First-principles data

## monoclinic MgVO2 (space group C2/m), uniaxial ε_[100] = +2%, ε⊥ = 0
DFT-r2SCAN results
magnetic moment: 0.00 μ_B/atom

## orthorhombic CuSiSO2 (space group Pmc21), at a pressure of 4 GPa
MS-B86bl results
remark: doubtful
magnetic moment: 0.08 μ_B/atom

## tetragonal Fe4Co5 (space group I4/mmm)
DFT-HSE06 results
remark: doubtful: it relaxed to a cell whose proportions differ from the given one's by over 8%
magnetic moment: 2.46 μ_B/atom

## monoclinic FeAuBi3 (space group P21/m)
HISS results
magnetic moment: 0.54 μ_B/atom

## cubic AgCoZnGa (space group F-43m), in the IrCoZnGa lattice
HSE03 results
magnetic moment: 0.40 μ_B/atom

## rhombohedral vanadium disulfide (VS2) (space group R-3m)
rVV10 results
magnetic moment: 0.17 μ_B/atom

## triclinic Ba2LaRuO6 (space group P-1), +0.5% (100) biaxial strain
rev-vdW-DF2 results
remark: not the ground state
magnetic moment: 0.30 μ_B/atom

## ScCo2Al (space group Fm-3m), on the lattice of ScCo2Sn
r2SCAN+SOC results
magnetic moment: 0.01 μ_B/atom

## tetragonal AgNi2VS4 (space group P-42m), uniaxial [110] strain of +1.2%
DFT-HSE06 results
magnetic moment: 0.25 μ_B/atom

## rhombohedral YMn2In (space group R3m)
DFT-r2SCAN results
remark: doubtful: it relaxed to a cell whose proportions differ from the given one's by over 8%
magnetic moment: 1.82 μ_B/atom

## tetragonal NdInOSe2 (space group P4/nmm), at a pressure of 1.5 GPa
DFT-r2SCAN results
magnetic moment: 0.60 μ_B/atom

## Heusler Co2FeSi, uniaxial [001] strain of -2.4%
HSEsol results
magnetic moment: 1.50 μ_B/atom
experiment: unstrained Co2FeSi (full Heusler, Fm-3m): saturation moment per atom 1.48 μB

## cubic RhCu (space group Pm-3m)
LDA+SOC results
magnetic moment: 0.00 μ_B/atom

## tetragonal Nb2MoCo (space group P4/mmm)
TASK results
magnetic moment: 0.34 μ_B/atom

## rhombohedral Mn2GaB6 (space group R-3m)
DFT-PBEsol results
magnetic moment: 0.54 μ_B/atom

## cubic GdFe2 (space group F-43m)
PBEsol+SOC results
magnetic moment: 1.02 μ_B/atom
experiment: GdFe2 (C15 Laves (MgCu2 type), Fd-3m): saturation moment per atom 1.2 μB

## tetragonal Fe2Pt3 (space group I4/mmm)
BLYP results
magnetic moment: 1.39 μ_B/atom

## rhombohedral CsRbK2CuAs2 (space group R3m)
BLYP results
magnetic moment: 0.14 μ_B/atom

## rhombohedral BaIr (space group R-3m)
r2SCAN+D3(BJ) results
remark: doubtful
magnetic moment: 0.43 μ_B/atom

## monoclinic Ag3PdNi (space group P2/m), at a pressure of 4 GPa
DFT-PBEsol results
magnetic moment: 0.02 μ_B/atom

## cubic BaCoIn3 (space group Pm-3m), in the BaRuIn3 lattice
DFT-HSE06 results
remark: doubtful
magnetic moment: 0.39 μ_B/atom

## tetragonal ZrCo2Al (space group I4/mmm)
DFT-r2SCAN results
magnetic moment: 0.25 μ_B/atom
experiment: ZrCo2Al (L2_1, Fm-3m): saturation moment per atom 0.152 μB

## trigonal Ir2Ni (space group P-3m1)
DFT-r2SCAN results
magnetic moment: 0.20 μ_B/atom

## tetragonal Mn3FeAl4 (space group P4/mmm)
AM05 results
magnetic moment: 0.76 μ_B/atom

## D019 WCo3 (space group P63/mmc), -1.5% biaxial strain in the (10-10) plane
optB88-vdW results
magnetic moment: 0.21 μ_B/atom

## tetragonal ZnNi2AuN (space group P4/mmm), in the MgNi2AuN lattice
DFT-PBEsol results
magnetic moment: 0.00 μ_B/atom

## D03 Fe3Ga, sheared by +6.75% between the [001] and [110] axes
r2SCAN+SOC results
magnetic moment: 1.90 μ_B/atom

## Fe6ZnGe (space group P4/mmm), -1.6% biaxial strain in the (001) plane
AM05 results
magnetic moment: 1.75 μ_B/atom

## tetragonal YCoSi (space group P4/nmm)
vdW-DF-cx results
magnetic moment: 0.00 μ_B/atom

## tetragonal Sr2MnSnO6 (space group I4/m), -1.2% (001) biaxial strain
WC results
magnetic moment: 0.30 μ_B/atom

## tetragonal Fe2Co (space group I4/mmm), at a pressure of 4 GPa
AM05 results
magnetic moment: 2.29 μ_B/atom

## trigonal VSTe (space group P3m1)
DFT-r2SCAN results
magnetic moment: 0.45 μ_B/atom